Simulation summary

| compound | space group | system | method | remark | result |
|---|---|---|---|---|---|
| Ag5Cu2Al7 | #187 | - | r2SCAN | - | a-axis lattice constant 2.885 Å; c lattice constant 30.22 Å |
| YAlSi2 | #164 | neutral Y monovacancy (V_Y), 32-atom supercell | LDA | doubtful | electronic DOS in a window of about ±0.4 eV centered on the Fermi energy 0.266 states/eV per atom |
| Ti6PtTe2 | #189 | neutral Ti monovacancy (V_Ti) (11-fold site), 27-atom simulation cell, with respect to the elemental phases | r2SCAN+SOC | doubtful: it includes the strain energy of another functional's geometry | defect formation enthalpy ΔHf 1.28 eV |
| Ca4PdIn | #15 | (001) surface plane, thickness t = 8.4 Å | r2SCAN | - | surface energy σ 0.69 J/m^2 |